Simulation summary

When cubic perovskite SrSnO3 ((111) biaxial strain, ε∥ = +3%, ε⊥ = 0) is calculated with HSE06 (remark: doubtful), the hole mass (harmonic mean over directions) is 1.034 m_e.

We ran PBEsol on monoclinic Y2TaNbO8 in P2 and found that its hole mass (harmonic mean over directions) is 1.761 m_e and its median energy of the optical transitions is 8.129 eV.

We ran LDA (VWN) on monoclinic Sb2O3 in P21/m (under an applied pressure of 4 GPa) (remark: doubtful) and found that its hole mass (harmonic mean over directions) is 1.063 m_e.

When C2H6N4Se2 in P21/c (at 3 GPa) is calculated with r²SCAN+D3(BJ)-ATM, the hole mass (harmonic mean over directions) is 1.312 m_e.

When thiourea (CH4N2S) in Pnma (-1.2% uniaxial strain along [001]) is calculated with HSE06+D3 (remark: doubtful), the hole mass (harmonic mean over directions) is 1.303 m_e.

We ran vdW-DF2 on monoclinic C7H3F2As in P21/m (under an applied pressure of 4 GPa) and found that its hole mass (harmonic mean over directions) is 2.172 m_e.

When orthorhombic Cs2Te3 in Cmc21 (+2% [100] uniaxial strain) is calculated with PBEsol, the hole mass (harmonic mean over directions) is 0.723 m_e, the energy relative to the unstrained cell is 1.215 meV/atom and the uniaxial stress, positive in tension is 0.453 GPa.

We ran PBEsol on orthorhombic HfO2 in Pbcn (uniaxial [001] strain of +1.5%, laterally clamped) (remark: doubtful) and found that its hole mass (harmonic mean over directions) is 3.283 m_e.

We ran r2SCAN on orthorhombic YTaN2O in Pmc21 and found that its hole mass (harmonic mean over directions) is 0.909 m_e.

When trigonal Na2BeGeAs2 in P3m1 is calculated with LDA, the hole mass (harmonic mean over directions) is 0.205 m_e, the shear modulus (Hill average) is 23.82 GPa, the Young's modulus (Hill average) is 60.72 GPa, the elastic constant C11 is 130.1 GPa and the elastic constant C12 is 32.60 GPa.

When tetragonal Cs4KCuO2S in P4/mmm is calculated with HSE06 (remark: doubtful), the hole mass (harmonic mean over directions) is 1.850 m_e.

When monoclinic H3PSe4 in Cm is calculated with HSE06+D3 (remark: doubtful), the hole mass (harmonic mean over directions) is 1.391 m_e.

We ran PBEsol on monoclinic Cu2SiSe3 in P21/c and found that its hole mass (harmonic mean over directions) is 1.042 m_e.

When trigonal Fr2HfF6 in P-3m1 is calculated with PBEsol (remark: doubtful), the hole mass (harmonic mean over directions) is 4.665 m_e.

We ran r2SCAN on tetragonal YBiO4 in I41/amd (remark: doubtful) and found that its hole mass (harmonic mean over directions) is 1.302 m_e.

When tetragonal Sr2TiPtO6 in I4/m is calculated with WC (remark: doubtful), the hole mass (harmonic mean over directions) is 1.812 m_e.

We ran LAK on stillwellite-type CaBPO5 and found that its hole mass (harmonic mean over directions) is 1.371 m_e.

When HAlSO5 in C2/c is calculated with PBEsol (remark: doubtful), the hole mass (harmonic mean over directions) is 2.440 m_e.

We ran r2SCAN on trigonal BaPb2Te3 in P-3m1 (ε_biax = -0.5% in the (0001) plane) and found that its hole mass (harmonic mean over directions) is 0.313 m_e, its median energy of the optical transitions is 3.214 eV, its energy relative to the unstrained cell is 0.354 meV/atom and its mean in-plane stress, positive in tension is -0.271 GPa.

We ran r2SCAN on monoclinic Ca5B3O9F in Cm ([100]–[010] shear strain: +6.75%) (remark: doubtful) and found that its hole mass (harmonic mean over directions) is 6.652 m_e.

When orthorhombic Cs3LiPd2H4 in Amm2 is calculated with vdW-DF3-opt1 (remark: doubtful), the hole mass (harmonic mean over directions) is 1.020 m_e.

When rhombohedral Cd5Be2Se2Te5 in R3m is calculated with r2SCAN, the hole mass (harmonic mean over directions) is 0.320 m_e.

When monoclinic Ta2O5 in C2/m is calculated with PBEsol, the hole mass (harmonic mean over directions) is 1.252 m_e.

When trigonal AgGaS2 in P3m1 (+1.5% [11-20] uniaxial strain) is calculated with LDA (remark: doubtful), the hole mass (harmonic mean over directions) is 0.523 m_e.